{"compound": "BaSrAu4", "space_group": "P6/mmm", "system": "(11-20) surface, 7.1 Å film", "method": "HSE06", "calculated energy gap [eV]": 0.00}
{"compound": "AuLa", "system": "(001) surface slab, ~9 Å thick, outermost Au replaced by Cu", "method": "r²SCAN", "calculated energy gap [eV]": 0.00}
{"compound": "IrPZr2 (001)", "space_group": "P21/m", "system": "thickness t = 21.2 Å", "method": "LDA", "calculated energy gap [eV]": 0.00}
{"compound": "B2Fe2Gd (100)", "space_group": "I4/mmm", "system": "thickness t = 5.4 Å", "method": "HISS", "calculated energy gap [eV]": 0.00}